Simulation summary

- Sc3Ni2In3 (space group P-62m, hexagonal): r²SCAN Im ε_inter at ħω = 0.5 eV 52, Im ε_inter at ħω = 0.75 eV 44, Im ε_inter at ħω = 1 eV 48, Im ε_inter at ħω = 1.25 eV 28, Im ε_inter at ħω = 1.5 eV 23, Im ε_inter at ħω = 2 eV 17
- ZrCu2Al2 (space group I4/mmm, tetragonal): r²SCAN Im ε_inter at ħω = 0.5 eV 44, Im ε_inter at ħω = 0.75 eV 40, Im ε_inter at ħω = 1 eV 28, Im ε_inter at ħω = 1.25 eV 18, Im ε_inter at ħω = 1.5 eV 16, Im ε_inter at ħω = 2 eV 21
- Sc3Ru2Sn (space group P4/mmm, tetragonal): r²SCAN Im ε_inter at ħω = 3 eV 15, Im ε_inter at ħω = 5 eV 10
- SrLaBi (space group I4/mmm, tetragonal): r²SCAN+rVV10 Im ε_inter at ħω = 0.5 eV 15, Im ε_inter at ħω = 0.75 eV 12, Im ε_inter at ħω = 1 eV 11, Im ε_inter at ħω = 1.25 eV 6.7, Im ε_inter at ħω = 1.5 eV 6.7, Im ε_inter at ħω = 2 eV 8.6
- Ag6Zn6Bi (space group Immm, orthorhombic): r²SCAN Im ε_inter at ħω = 0.5 eV 54, Im ε_inter at ħω = 0.75 eV 52, Im ε_inter at ħω = 1 eV 40, Im ε_inter at ħω = 1.25 eV 53, Im ε_inter at ħω = 1.5 eV 51, Im ε_inter at ħω = 2 eV 37
- Lu3PtAl3Si2 (space group P-62m, hexagonal): r²SCAN Im ε_inter at ħω = 0.5 eV 35, Im ε_inter at ħω = 0.75 eV 12, Im ε_inter at ħω = 1 eV 13, Im ε_inter at ħω = 1.25 eV 16, Im ε_inter at ħω = 1.5 eV 19, Im ε_inter at ħω = 2 eV 23
- Ba5Ga5Pb (space group P-6m2, hexagonal): r²SCAN Im ε_inter at ħω = 3 eV 16, Im ε_inter at ħω = 5 eV 4.0
- Y2CuZn7 (space group P-4m2, tetragonal): r²SCAN Im ε_inter at ħω = 3 eV 8.5, Im ε_inter at ħω = 5 eV 7.8